RbCa2NpO6 (R3, No. 146) was studied in r²SCAN shifted to the HSE06 gap + SOC, where its onset of direct absorption at 1 per μm equals 3.01 eV, its theoretical onset above band gap equals 0.01 eV, its onset of direct absorption at 10 per μm equals 4.28 eV, its direct absorption at 589 nm equals 0.00 per μm and its efficiency of an ideal solar cell 0.5 μm thick by direct absorption equals 3.8 %.